Computed values

r2SCAN meta-GGA gives AuMg2Pd2Sc5 (P4/mbm, #127) a reflectivity at 450 nm of 53 %, a reflectivity at 550 nm of 55 %, a reflectivity at 633 nm of 59 % and a reflectivity at 650 nm of 59 %. r2SCAN meta-GGA gives Ba4InPd3 (Pmm2, #25) a calculated band gap Eg of 0.0 eV. r2SCAN meta-GGA gives Al2Ti5 (C2/m, #12) a magnetic moment of 0.0 μB per atom. r2SCAN meta-GGA gives CdMnO6Po (P-31c, #163) a hole effective mass mh* in the (001) plane of 4.5 m_0 and a hole effective mass along the c axis of 3.1 m_0. r2SCAN+rVV10 gives Ba2ThPuS6 (P21/c) a magnetization of 0.16 T. r2SCAN meta-GGA predicts that AuF4Li (C2/c, #15) has a m*_DOS (electrons) of 5.7 m_0, an effective density of states in the conduction band at 300 K of 3.4e+20 per cm³, an energy distance from the lowest conduction band to the next of 0.00 eV, a mh* of 3.6 m_0, a m*_DOS,h of 7.6 m_0 and a 300 K effective density of valence-band states NV of 5.3e+20 per cm³. r2SCAN meta-GGA gives Cu2InS4Sr (I-42m, #121) a formation energy from the elements of -0.9 eV/atom. r2SCAN meta-GGA predicts that MoSc2 (C2/m, #12) has an unscreened plasma frequency of 2.88 eV, a Fermi-surface rms average of vF of 2.85 ×10⁵ m/s, a bulk resistivity × electron mean free path of 18.9 ×10⁻¹⁶ Ω m², a smallest intraband plasma frequency of 1.94 eV, a plasma frequency along the direction where it is highest of 3.76 eV and a ρλ product along the best axis of 12.4 ×10⁻¹⁶ Ω m². r2SCAN meta-GGA gives MgPt3Zn2 (Cmmm, #65) a Bader volume averaged over Mg sites of 5.0 Å3, a Bader volume averaged over Pt sites of 20.5 Å3 and a Bader volume averaged over Zn sites of 10.4 Å3. r2SCAN meta-GGA predicts that Ga2Sr3Zn4 (C2/m, #12) has a wavelength of the reflectance dip of 430 nm and a R_min at the reflectivity dip of 25 %. r2SCAN meta-GGA predicts that GaPt3Ti2 (P2/m, #10) has a Bader volume averaged over Ti sites of 9.7 Å3, a Bader volume averaged over Pt sites of 20.2 Å3 and a Bader volume averaged over Ga sites of 11.0 Å3. r2SCAN meta-GGA predicts that BaGa3Pt (Cmcm, #63) has a Ba 5d partial density of states at the Fermi level per eV per Ba atom of 0.35, a Pt 5d partial density of states at the Fermi level per eV per Pt atom of 0.23, a Ga 4s partial density of states at the Fermi level per eV per Ga atom of 0.043 and a Ga 4p partial density of states at the Fermi level per eV per Ga atom of 0.29.